Computed values

formula & case & theory & remark & additional specific resistance due to the solute [fΩ m²] & resistance–area product (RA) [fΩ m²] & average probability of electron reflection [%] & Landauer conductance per unit area [×10¹⁵ S/m²] \\
\hline
Co substituting for Ni at the (011) twin boundary in MnP-type NiSi & 3.01 solute atoms per nm² & PBEsol + Landauer transport & the same calculation in r2SCAN missed its lab check on pure metals' clean boundaries; the solute hardly binds there; the solute's site lies off the boundary plane; may not be converged & 1.01 & 2.79 & 61.4 & 0.2202 \\
F at the Σ13 (510)[001] symmetric tilt grain boundary in bcc W & interstitial, 1.3 solute atoms per nm² & LAK + Landauer transport & the same calculation in r2SCAN missed its lab check on pure metals' clean boundaries; may not be converged & 0.672 & 1.53 & 54.3 & 0.3550 \\